Simulation summary

DD-r2SCAN gives interstitial Ta in monoclinic HfO2 [P21/c] (net spin 0 μB at charge +5 and 1 μB at charge +4) (remark: the same atoms are lower as another defect; an unsure charge correction; the host also self-traps holes; such values missed their lab check) a vertical emission energy for radiative capture of a hole by the defect in charge state +4 of 1.62 eV and a vertical photoionisation energy for hole release from charge state +5 of 3.58 eV.